{"formula": "chalcopyrite ZnGeAs2", "sg": "I-42d", "case": "+1.5% biaxial strain in the (001) plane", "xc": "DFT-PBEsol", "energy relative to the unstrained structure [meV/atom]": 3.072, "direction-averaged in-plane stress σip (positive for tension) [GPa]": 1.487}
{"formula": "Hf2GeSn", "sg": "P3m1", "case": "on the lattice of Pb2GeSn", "xc": "DFT-PBE", "DOS near EF (about ±0.2 eV) [states/eV per atom]": 1.584, "average electron speed at the Fermi level [10⁵ m/s]": 2.309}
{"formula": "Fe2 O3 S3 Y2", "sg": "P-4m2, #115", "xc": "DFT-PBEsol", "cell volume per atom [Å³/atom]": 14.9}
{"formula": "Nb1 O8 Sc1 Si2", "sg": "I-4m2, #119", "xc": "PET-OMat-S (machine-learned potential)", "cell volume per atom [Å³/atom]": 10.7}